DFT results

Experiment gives MgSiO3 (enstatite, Pbca) at ambient pressure a band gap of 8.8 eV (300 K, normal-incidence specular reflectance). At the evGW0@r2SCAN level, MgSiO3 (R32, No. 155) (at 4 GPa) shows a calculated E_gap of 8.92 eV.
According to WC, BaCo2Si2 (I4/mmm, No. 139) has a near-Fermi-level density of states (DOS, window half-width ≈ 0.2 eV) of 0.391 states/eV per atom.